First-principles data

[r2SCAN] InP, C_P–Be_In pair (remark: Be_In–C_P(+3) has rearranged away from the named sites): ε(-1/+3) − E_v = -0.04 eV
[r2SCAN with HSE06 band edges] monoclinic Ga4SiO8 in C2/m, Va_O, site 4i at 0.35 0 0.54 (remark: further charges may be stable): ε(0/+2) − E_v = 2.78 eV, E_c − ε(0/+2) = 1.81 eV
[HSE06] cubic spinel Ge3N4, Ge_N: ε(+1/+3) − E_v = 1.95 eV, E_c − ε(+1/+3) = 1.49 eV, ε(0/+1) − E_v = 2.08 eV, E_c − ε(0/+1) = 1.36 eV, ε(-1/0) − E_v = 2.42 eV, E_c − ε(-1/0) = 1.02 eV
[HSE06] monoclinic Zn2WO4 in C2/c, Va_O: ε(+1/+2) − E_v = 0.32 eV, E_c − ε(+1/+2) = 1.55 eV, ε(0/+1) − E_v = 0.97 eV, E_c − ε(0/+1) = 0.90 eV, ε(-1/0) − E_v = 1.17 eV, E_c − ε(-1/0) = 0.70 eV
[HSE06] tetragonal Mg2Cd3TeS4 in I-4m2, Ho_Cd, site 2a at 0 0 0 (remark: 4f levels left out): ε(0/+1) − E_v = 1.73 eV, E_c − ε(0/+1) = 0.04 eV
[PBE0] monoclinic HfO2, Mg_Hf–C_O pair (remark: the host may rearrange around C_O–Mg_Hf(+4); C_O–Mg_Hf(+4) may not be converged): ε(+2/+4) − E_v = 2.81 eV
[HSE06] palmierite (K2Pb(SO4)2), Pb-site vanadium: ε(+1/+2) − E_v = 0.69 eV, E_c − ε(+1/+2) = 5.38 eV, ε(0/+1) − E_v = 2.56 eV, E_c − ε(0/+1) = 3.51 eV, ε(-1/0) − E_v = 5.80 eV, E_c − ε(-1/0) = 0.26 eV
[r2SCAN] α-Al2O3 in R-3c, La on Al's site next to interstitial H: ε(+1/+2) − E_v = -0.11 eV, ε(-1/+1) − E_v = 4.80 eV
[HSE06] orthorhombic LaMg2NbN4 in Pmn21, H_i: ε(-1/+1) − E_v = 2.45 eV, E_c − ε(-1/+1) = 1.06 eV
[r2SCAN with HSE06 band edges] rhombohedral Bi2ZnZrO6 in R3, Zr_Zn (remark: further charges may be stable): ε(0/+2) − E_v = 3.14 eV, E_c − ε(0/+2) = 1.12 eV
[r2SCAN+rVV10 with HSE06 band edges] monoclinic InAl2As3 in Cc, Al_i (remark: further charges may be stable): ε(+2/+3) − E_v = 0.86 eV, E_c − ε(+2/+3) = 1.17 eV, ε(+1/+2) − E_v = 1.21 eV, E_c − ε(+1/+2) = 0.83 eV, ε(0/+1) − E_v = 2.02 eV, E_c − ε(0/+1) = 0.01 eV
[r2SCAN] Si, Te_Si–B_Si pair: ε(0/+1) − E_v = 0.70 eV
[HSE06] rhombohedral GaAlP2 in R3m, H_i: ε(-1/+1) − E_v = 1.19 eV, E_c − ε(-1/+1) = 1.07 eV
[r2SCAN] monoclinic HfZrO4 in Pc, Y_Zr–Y_Hf pair, an ordered alloy: ε(-2/0) − E_v = 0.06 eV
[DD-RSH-CAM] trigonal BaMg5Bi4 in P-3m1, Al_Mg, site 2d at 1/3 2/3 0.2: ε(0/+1) − E_v = 0.56 eV, E_c − ε(0/+1) = 0.00 eV
[HSE06] AlN, Mg_Al–Ga_Al pair: ε(-1/0) − E_v = 0.72 eV, E_c − ε(-1/0) = 4.88 eV
[HSE06] rhombohedral Y6TeO12 in R-3, Sb_Te (remark: further charges may be stable): ε(-1/0) − E_v = 0.68 eV, E_c − ε(-1/0) = 4.07 eV
[r2SCAN] GaN, Va_N–Mn_Ga pair: ε(+2/+3) − E_v = -0.14 eV, ε(+1/+2) − E_v = 0.15 eV, ε(0/+1) − E_v = 0.60 eV, ε(-1/0) − E_v = 2.31 eV
[r2SCAN with HSE06 band edges] hexagonal Ag2HfF6 in P-62m, S_F, site 3g at 0.66 0 0.5 (remark: further charges may be stable): ε(-1/0) − E_v = 2.54 eV, E_c − ε(-1/0) = 2.02 eV
[HSE06] Al2BiSb in I-42d, Bi on Al's site: ε(+1/+2) − E_v = 0.16 eV, E_c − ε(+1/+2) = 1.10 eV, ε(0/+1) − E_v = 0.55 eV, E_c − ε(0/+1) = 0.72 eV
[HSE06] tetragonal Ca2Ge7O16 in P-4b2, Ge-site vanadium, site 4g at 0.37 0.87 0: ε(0/+1) − E_v = 1.71 eV, E_c − ε(0/+1) = 3.40 eV, ε(-1/0) − E_v = 3.50 eV, E_c − ε(-1/0) = 1.61 eV
[PBE0] monoclinic Ga2O3, H_i–Si_Ga pair: ε(0/+2) − E_v = 4.38 eV
[HSE06] monoclinic CaBi2O4 in C2/c, F_O, site 8f at 0.1 0.06 0.28 (remark: further charges may be stable): ε(-1/+1) − E_v = 3.44 eV, E_c − ε(-1/+1) = 0.23 eV
[r2SCAN with HSE06 band edges] tetragonal Sr3BN3 in P4/mmm, Li_Sr, site 2h at 0.5 0.5 0.29 (remark: further charges may be stable): ε(-1/0) − E_v = 0.18 eV, E_c − ε(-1/0) = 1.14 eV